When BaCdPt$_2$In (F222) is calculated with HSEsol, the theoretical band-gap energy is 0.0 eV. When BaZrS$_3$ (C2/m) is calculated with r²SCAN+SOC, the electron band mass is 0.29 m0. We ran HSE06 hybrid DFT on NaBO$_2$ (Cmc2$_1$) (+1.5% uniaxial strain along [010]) and found that its theoretical band-gap energy is 6.0 eV. When Sc$_3$AgAl$_2$ (P4/mmm) is calculated with r2SCAN meta-GGA, the average volume per atom is 20 A^3/atom.